DFT results

| formula | functional | shortest distance across the interface [Å] | interface dipole barrier [eV] |
|---|---|---|---|
| strontium hafnate (010) on top of Sr2In2O5(100) | r2SCAN+rVV10 | 2.05 | -1.12 |